DFT results

Within PBEsol, Cu: the Cu(111) surface with 1 F and 2 S added, structure 65e818 is found to have an E_rel (start = 0) of 0.48 eV.